Calculations on K interstitial in a-WO₃ (q = +1, midgap Fermi level, mean over the most stable site in each supercell) with DD-PBE0 on r²SCAN geometries (remark: not checked against measurements; a learned potential made the glass) yield an incorporation energy relative to an isolated K atom of -6.15 eV.
Calculations on the V_Al–C complex in nickel monoaluminide (No. 221) (C next to 5 Ni and 1 Al, host Ni displaced off the lattice sites, including the vacancy's formation, C taken from diamond, removed Al referred to the pure element) with r²SCAN (remark: not checked against measurements) yield a solution energy without ZPE correction of 4.12 eV.
With PBEsol on r²SCAN geometries, we obtain for Al on B's site in TaB2 (P6/mmm) (remark: not checked against measurements) a dissolution energy of Al with elemental bulk Al and B as reference states of 4.16 eV.
With r²SCAN on r²SCAN+rVV10 geometries, we obtain for one HF molecule in amorphous hydrogenated silicon carbonitride (a-SiCN:H) containing 39 at.% hydrogen (Si₃₆N₂₂C₂₈H₅₄ model) (min.-energy site, 1 cell, d(center–nearest atom) = 1.75 Å in pristine glass, min. contact d(H···N) = 1.49 Å) (remark: not checked against measurements; the glass is a bond-switching model; for the intact gas, which may also react with the glass) a binding energy of the dissolved species in the host (free gas as zero, negative if bound) of -0.66 eV.
Calculations on interstitial Mo in TiB2 (P6/mmm) with RPBE on r²SCAN geometries (remark: not checked against measurements; may not be converged with the cell's size; it pushes an atom of Ti off its site) yield an impurity formation energy of Mo with μ_Mo = E_bulk(Mo) of 12.40 eV.
Calculations on Mo interstitial in a-Nb₂O₅ (q = +1, midgap Fermi level, mean over the most stable site in each supercell) with HSE06 on r²SCAN geometries (remark: not checked against measurements; a learned potential made the glass) yield an incorporation energy relative to an isolated Mo atom of -5.92 eV.
Calculations on an extra Ru atom in borophosphosilicate glass with 3 B and 2 P per 14 Si (charge state 0, averaged over the lowest-energy site in each cell) with r²SCAN+rVV10 on r²SCAN geometries (remark: not checked against measurements; the glass is a bond-switching model) yield an E_sol vs. bulk Ru of 4.18 eV and an incorporation energy relative to an isolated Ru atom of -2.49 eV.
With r²SCAN, we obtain for an extra Ta atom in amorphous MoN (relaxed from the largest voids, mean over sites) (remark: not checked against measurements; a learned potential made the glass) an E_sol vs. bulk Ta of -1.39 eV.
Calculations on Cl at an interstitial site in platinum dialuminide (No. 225) (most stable site, Cl next to 3 Pt and 4 Al, host Al displaced off the lattice sites, Cl taken from HCl with release of H2) with r²SCAN (remark: not checked against measurements; a lower, broken-up form of the interstitial isn't counted) yield a solution energy without ZPE correction of 3.34 eV and a zero-point-corrected energy of solution ΔE_sol of 3.32 eV.
With PBEsol on r²SCAN geometries, we obtain for Ru interstitial in a-Hf₂Si₂O₅N₂ (q = +4, midgap Fermi level, mean over the most stable site in each supercell) (remark: not checked against measurements; a learned potential made the glass) an E_sol vs. bulk Ru of 5.50 eV and an incorporation energy relative to an isolated Ru atom of -2.27 eV.
With rev-vdW-DF2 on r²SCAN+rVV10 geometries, we obtain for one Xe atom in amorphous SiO2 (at one cell's lowest site, centred 3.07 Å from the nearest atom of the undisturbed glass, closest contact Xe to O 3.18 Å) (remark: not checked against measurements; a learned potential made the glass) a binding energy of the dissolved species in the host (free gas as zero, negative if bound) of 0.07 eV.
With rev-vdW-DF2 on r²SCAN+rVV10 geometries, we obtain for one Ar atom in HfSiO₄ in the amorphous state (min.-energy site, 1 cell, d(center–nearest atom) = 2.76 Å in pristine glass, min. contact d(Ar···O) = 2.81 Å) (remark: not checked against measurements; a learned potential made the glass) a binding energy of the dissolved species in the host (free gas as zero, negative if bound) of 0.13 eV.
Calculations on Cu on the N site in AlTiN₂ (No. 141) (atomically ordered alloy) with optB86b-vdW on r²SCAN geometries (remark: not checked against measurements) yield a heat of solution of copper (references: bulk Cu, N₂) of 7.99 eV.
Calculations on Al on the Mo site in dimolybdenum carbide (No. 60) with RPBE on r²SCAN geometries (remark: not checked against measurements) yield a dissolution energy of Al with elemental bulk Al and Mo as reference states of 0.47 eV.
Calculations on W on the Ni site in nickel monosilicide (No. 62) (chemical potentials bounded by the elemental phases or spontaneous vacancy formation, competing compounds not considered) with optB86b-vdW on r²SCAN geometries (remark: not checked against measurements) yield a dissolution energy of W from bulk W (Ni-rich) of 1.95 eV and a dissolution energy of W from bulk W (Si-rich) of 0.97 eV.
With PBEsol on r²SCAN geometries, we obtain for an extra Cu atom in amorphous LaAlO3 (charge -1, Fermi level at mid-gap, mean over cells' lowest sites) (remark: not checked against measurements; a learned potential made the glass) an E_sol vs. bulk Cu of 3.08 eV and an incorporation energy relative to an isolated Cu atom of -1.00 eV.
Calculations on Co on the Ru site in ruthenium aluminide (No. 221) (chemical potentials bounded by the elemental phases or spontaneous vacancy formation, competing compounds not considered) with optB86b-vdW on r²SCAN geometries (remark: not checked against measurements) yield a dissolution energy of Co from bulk Co (Ru-rich) of 0.10 eV and a dissolution energy of Co from bulk Co (Al-rich) of -1.15 eV.
With RPBE on r²SCAN geometries, we obtain for Al on the Ta site in tantalum carbide (No. 225) (remark: not checked against measurements) a dissolution energy of Al with elemental bulk Al and Ta as reference states of 1.58 eV.
With rev-vdW-DF2 on r²SCAN+rVV10 geometries, we obtain for one HCl molecule in amorphous Si₄₀C₄₄H₆₀ (SiC:H, [H] = 42 at.%) (site of lowest insertion energy in one supercell, nearest atom of the unperturbed glass 2.93 Å from its center, tightest contact H–H 1.77 Å) (remark: not checked against measurements; the glass is a bond-switching model; for the intact gas, which may also react with the glass) a binding energy of the dissolved species in the host (free gas as zero, negative if bound) of -0.53 eV.
Calculations on one Ne atom in phosphosilicate glass with one P to eight Si (modelled as Si32P4O74) (at one cell's lowest site, centred 2.96 Å from the nearest atom of the undisturbed glass, closest contact Ne to O 2.97 Å) with r²SCAN on r²SCAN+rVV10 geometries (remark: not checked against measurements; the glass is a bond-switching model) yield a binding energy of the dissolved species in the host (free gas as zero, negative if bound) of -0.06 eV.
Calculations on an interstitial Ba atom in amorphous hydrogenated silicon nitride, a-SiN:H, containing 20 at.% H (q = +1, midgap Fermi level, mean over the most stable site in each supercell) with PBEsol on r²SCAN geometries (remark: not checked against measurements; the glass is a bond-switching model; charge or spin leaves the guest in some cells) yield an E_sol vs. bulk Ba of -1.26 eV and an incorporation energy relative to an isolated Ba atom of -3.37 eV.
With r²SCAN+rVV10 on rescaled r²SCAN geometries, we obtain for the V_Ti–P complex in titanium aluminide (No. 123) (P with 7 Ti and 5 Al neighbors, one Al leaving its site to form the antisite Al_Ti, incl. vacancy formation, μ_P from PH₃ consumed and H₂ released, μ_Ti from pure Ti) (remark: not checked against measurements; run without spin, though r2SCAN would give the crystal moments) a solution energy without ZPE correction of -0.56 eV and an energy of solution corrected for zero-point vibrations using r2SCAN frequencies of -0.76 eV.
Calculations on one H2O molecule in organosilicate glass (SiCOH) with CH2 as a quarter of its bridges (modelled as Si32C16O48H32) (at one cell's lowest site, centred 2.35 Å from the nearest atom of the undisturbed glass, closest contact H to O 2.20 Å) with r²SCAN on r²SCAN+rVV10 geometries (remark: not checked against measurements; the glass is a bond-switching model) yield a binding energy of the dissolved species in the host (free gas as zero, negative if bound) of -0.43 eV.
With PBEsol on r²SCAN geometries, we obtain for Cu on Ti's site in Ti3SiC2 (P63/mmc) (the lowest of the inequivalent sites) (remark: not checked against measurements) a dissolution energy of Cu with elemental bulk Cu and Ti as reference states of 3.81 eV.